First-principles data

[HISS] c-Si, substitutional Tc atom (Tc_Si), μ_tot(q = 0) = 1 μB, μ_tot(q = -1) = 0 μB (remark: such values missed their lab check): emission linewidth at 0 K for electron capture by the 0 charge state = 0.12 eV, 0 K emission peak width (FWHM) for capture of a VBM hole by the -1 charge state = 0.12 eV